r²SCAN+rVV10 gives Pt(SO4)2 (space group C2/m) an elastic constant C44 of 10.0 GPa, an elastic constant C55 of 22.1 GPa, an elastic constant C66 of 8.1 GPa, an elastic constant C15 of -9.3 GPa, an elastic constant C25 of -1.9 GPa and an elastic constant C35 of -9.9 GPa.

r²SCAN+U predicts that Ni5(SeO3)4Br2 (space group P-1) has an elastic constant C11 of 173 GPa, an elastic constant C12 of 33.8 GPa, an elastic constant C13 of 39.4 GPa, an elastic constant C22 of 91.7 GPa, an elastic constant C23 of 33.6 GPa and an elastic constant C33 of 75.7 GPa.